First-principles data

Calculations on an antiparallel bilayer of H-WTe2 with its upper layer shifted 7/12 of the cell's long diagonal from AbA AcA stacking (sites lettered from the bottom, anions in capitals, AbA BaB is at 1/3) with r²SCAN+rVV10 (remark: not checked against measurements) yield an energy relative to AbA BaB stacking of 42.39 meV per unit cell and a vertical separation between the closest atomic planes of neighboring layers of 3.771 Å.